Relaxed structures from a DFT study of rock-salt MgO with 1 Sc for Mg and 1 N for O in 16 formula units; lowest arrangement found, stress-free

They can include metastable forms, forms that only their symmetry keeps from distorting, and reference structures, such as a clean host or a free molecule. Many lattices were held, and may come from another functional. Learned potentials proposed many of the starting structures, and made any amorphous part.

A crystal, started in the rock salt structure (Mg15ScNO15), relaxed in PBEsol with the lattice free:
{"group": "I4mm", "cell": {"a": 8.475, "c": 8.483}, "sites": [["Mg", "2a", 0, 0, 0.2547], ["Mg", "4b", 0, 0.5, 0.2506], ["Mg", "8c", 0.2474, 0.2474, 0.2507], ["Mg", "8d", 0, 0.2494, 0.4978], ["Mg", "8d", 0, 0.251, 0.0028], ["N", "2a", 0, 0, 0.5035], ["O", "2a", 0, 0, 0.0036], ["O", "4b", 0, 0.5, 0.0007], ["O", "8c", 0.2474, 0.2474, 0.0005], ["O", "8d", 0, 0.2516, 0.7531], ["O", "8d", 0, 0.2529, 0.2489], ["Sc", "2a", 0, 0, 0.7403]]}

A crystal, started in the rock salt structure (Mg15ScNO15), relaxed in r2SCAN+rVV10 with the lattice free:
{"group": "I4mm", "cell": {"a": 8.435, "c": 8.441}, "sites": [["Mg", "2a", 0, 0, 0.2544], ["Mg", "4b", 0, 0.5, 0.2506], ["Mg", "8c", 0.2472, 0.2472, 0.2507], ["Mg", "8d", 0, 0.2497, 0.4976], ["Mg", "8d", 0, 0.2512, 0.003], ["N", "2a", 0, 0, 0.5029], ["O", "2a", 0, 0, 0.0043], ["O", "4b", 0, 0.5, 0.0007], ["O", "8c", 0.2473, 0.2473, 0.0005], ["O", "8d", 0, 0.2526, 0.7532], ["O", "8d", 0, 0.2528, 0.2489], ["Sc", "2a", 0, 0, 0.7405]]}

A crystal, started in the rock salt structure (Mg15ScNO15), relaxed in LDA with the lattice free:
{"group": "I4mm", "cell": {"a": 8.379, "c": 8.386}, "sites": [["Mg", "2a", 0, 0, 0.2543], ["Mg", "4b", 0, 0.5, 0.2506], ["Mg", "8c", 0.2474, 0.2474, 0.2507], ["Mg", "8d", 0, 0.2497, 0.4978], ["Mg", "8d", 0, 0.251, 0.0028], ["N", "2a", 0, 0, 0.5032], ["O", "2a", 0, 0, 0.004], ["O", "4b", 0, 0.5, 0.0007], ["O", "8c", 0.2474, 0.2474, 0.0005], ["O", "8d", 0, 0.2521, 0.7531], ["O", "8d", 0, 0.2528, 0.2489], ["Sc", "2a", 0, 0, 0.7406]]}
